We ran LAK on Y₄HfSi₃O₁₄ (R3̄m, no. 166) (remark: doubtful: it includes the strain energy of another functional's geometry) and found that its ΔEf is -3.50 eV atom⁻¹. We ran r2SCAN meta-GGA on stannite Cu2ZnSiS4 (I-42m) (-0.8% biaxial strain in the (110) plane) and found that its onset energy of strong light absorption (abs. coeff. 10/μm) is 3.016 eV, its optical reflectivity at a wavelength of 589 nm is 23.70 %, its refractive index at 589 nm is 2.896, its absorption index k at 589 nm is 0.064, its refractive index at 193 nm is 2.378 and its absorption index k at 193 nm is 1.499. When MnAl (Pm3̄m, no. 221) (+1.5% uniaxial deformation along [111]) is calculated with CHGNet 0.3.0 (machine-learned potential), the mean atomic volume is 13.0 A^3/atom. We ran PET-OMat-S+D3(BJ) (machine-learned potential) on Y₂InGaAl₃P₇ (Cm, no. 8) and found that its mean atomic volume is 23.4 A^3/atom. We ran rVV10 on CH7N7O4 (Pc) (+1.2% biaxial strain in the (001) plane) and found that its total energy per atom referenced to zero strain is 0.141 meV per atom and its average in-plane stress (tensile positive) is 0.202 GPa. When MnCu₄S₅ (I4̄, no. 82) (ε_biax = +2% in the (001) plane, all other strains zero) is calculated with DFT (PBEsol), the nearest-neighbor distance averaged over all atoms is 2.195 Å, the shortest bond length from S to its first coordination sphere is 2.148 Å and the largest S–ligand distance in the first coordination shell is 2.298 Å. We ran r2SCAN meta-GGA on NbMoW5 (Cm) (-1.5% biaxial strain in the (001) plane) and found that its largest Nb–ligand distance in the first coordination shell is 2.823 Å and its lattice strain perpendicular to the (001) planes is 1.520 %. We ran r2SCAN meta-GGA on InAl₅B₂N₈ (P3m1, no. 156) and found that its calculated VBM–CBM gap is 1.29 eV.